{"compound": "bare Cu(111)", "system": "reaction HfCpCl3 → HfCl3* + C5H5* (HfCpCl3 = trichloro(cyclopentadienyl)hafnium), 0.88 nm² cell", "method": "RPBE//r2SCAN+rVV10", "remark": "r2SCAN+rVV10 missed its lab check on barriers", "energy barrier with respect to the adsorbed state [eV]": 1.25, "transition-state energy relative to the separated reactants [eV]": 2.42}
{"compound": "amorphous InGaZnO4 of low density (5.24 g/cm³)", "system": "O atom (bonded to 2 In and 1 Zn; 1.82 Å from the defect) at interstitial H (charge -1; as a hydroxyl; nearest metals Zn at 2.5 Å, In at 2.7 Å, In at 2.9 Å, Zn at 3.0 Å and In at 3.4 Å)", "method": "DFT (r2SCAN)", "remark": "not checked against measurements; a learned potential made the glass; the structure isn't a minimum in HSE06; it may ionize in a larger cell; metals trap two of the electrons, and in HSE06 such forms are almost never as stable as charge +1; without the cell's charged background, about 0.2 eV higher per unit of positive charge; with the core hole its sign may differ", "O 1s binding energy shift without final-state effects, relative to the O average in the defect-free film [eV]": -0.19, "initial-state oxygen 1s core-electron binding energy minus that of the same atom without the defect [eV]": 0.08}
{"compound": "gaseous W(NtBu)2(NMe2)", "system": "name: bis(tert-butylimido)(dimethylamido)tungsten", "method": "ωB97M-V//ωB97X-D3(BJ)", "W 5d character of the orbital vacated on vertical ionization [%]": 56, "W 6s character of the orbital vacated on vertical ionization [%]": 27, "N 2p character of the orbital vacated on vertical ionization [%]": 12, "r_rms of the orbital vacated on vertical ionisation [Å]": 1.6}
{"compound": "Ti impurity at the hcp Ru (101̄1)[12̄10] symmetric tilt GB", "system": "solute coverage of 1.52 nm⁻²", "method": "DFT-PBEsol", "remark": "the same calculation in r2SCAN missed its lab check", "impurity segregation energy at its preferred segregation site, relative to its preferred site in bulk ruthenium (negative if bound) [eV]": -0.27}
{"compound": "adsorbate-free GaN(101̄0)", "system": "reaction N2H4(g) → NH2* + NH2* (dissociative adsorption; NH2 goes to the Ga atom and NH2 to the N atom) at two top atoms that surface each other across a trough (bare Ga and bare N), 1.32 nm² slab cell", "method": "HSE06-D3(BJ)//r2SCAN+rVV10", "remark": "not checked against measurements", "E_ads before reaction (negative = bound) [eV]": -2.11, "product energy referenced to the separated reactants [eV]": -1.59}
{"compound": "tetragonal (P42/nmc) Hf0.5Zr0.5O2 with Sn on 18.8% of the cation sites", "system": "stress-free, one quasi-random Hf13Zr13Sn6O64 cell", "method": "DFT (LDA)", "remark": "not checked against measurements", "computed bandgap energy (counting any defect levels) [eV]": 3.6}
{"compound": "HNMe2 adsorbed on α-cristobalite SiO2(101) with 4.9 F per nm²", "system": "coverage 0.61 per nm², intact", "method": "r2SCAN+rVV10", "minimum N-Si distance between adsorbate N and surface Si [Å]": 2.07, "maximum change in C–N bond length upon adsorption [Å]": 0.029, "maximum change in C–H bond length upon adsorption [Å]": -0.012}
{"compound": "F-substituted H:Si(100)-(2×1) (3.4 F/nm² replacing H, originally one H per dimer atom)", "system": "recoil ejection of F from the surface, outermost F atom with 1 F-Si bond to the surface, 6.824 eV recoil along the outward surface normal, 1.18 nm² cell, 0 K, single trajectory", "method": "r2SCAN molecular dynamics", "outward normal displacement of F at t = 6.76 fs [Å]": 0.53, "outward normal displacement of F at t = 14.86 fs [Å]": 1.06, "outward normal displacement of F at t = 23.86 fs [Å]": 1.53, "outward normal displacement of F at t = 35.86 fs [Å]": 2.03, "outward normal displacement of F at t = 50.86 fs [Å]": 2.53, "outward normal displacement of F at t = 67.36 fs [Å]": 3.01}